Nb4Si (R-3) was studied in DFT (r2SCAN), where its net magnetization equals 0.00 Bohr magnetons per atom.
Within DFT (r2SCAN), NiP (Pbca) is found to have a net magnetization of 0.00 Bohr magnetons per atom.
Within r²SCAN+U, GaNiO3 (Ibca) is found to have a net magnetization of 0.20 Bohr magnetons per atom.
Within DFT (r2SCAN), YSr2F7 (P63/mmc) is found to have a net magnetization of 0.00 Bohr magnetons per atom.
VS3 (P21/m) was studied in r²SCAN+rVV10, where its net magnetization equals 0.00 Bohr magnetons per atom.
Within HSE06+D3, Ga2PtSiS6 (P21/c) is found to have a net magnetization of 0.00 Bohr magnetons per atom.
Within DFT (r2SCAN), Ge3N4 (Cmmm) is found to have a net magnetization of 0.00 Bohr magnetons per atom.
Within r²SCAN+U, Fe2NiO4 (Pmma) is found to have a net magnetization of 0.00 Bohr magnetons per atom. In experiments on Fe2NiO4 (spinel, Fd-3m), the saturation moment per atom is 0.314 μB.
Within DFT (r2SCAN), Sc2MoO6 (P21/c) is found to have a net magnetization of 0.00 Bohr magnetons per atom.
Within DFT (r2SCAN), Bi3PbPt4HfLa3 (P-43m) is found to have a net magnetization of 0.00 Bohr magnetons per atom.
Within DFT (PBEsol), GaVTi2 (Cmcm) is found to have a net magnetization of 0.00 Bohr magnetons per atom.
Within r²SCAN+U, LaNi2O5N (P21) is found to have a net magnetization of 0.00 Bohr magnetons per atom.
Within r²SCAN+rVV10, CuInGe2P4 (P-421m) is found to have a net magnetization of 0.00 Bohr magnetons per atom.
IrAu2Pt2O5 (P2/m) was studied in DFT (r2SCAN) (remark: the magnetic order is undecided), where its net magnetization equals 0.03 Bohr magnetons per atom.
Within DFT (r2SCAN), MgBaO2 (Pnma) is found to have a net magnetization of 0.00 Bohr magnetons per atom.
Within r²SCAN+U, La2FeVO6 (P21/c) (remark: the magnetic order is undecided) is found to have a net magnetization of 0.30 Bohr magnetons per atom.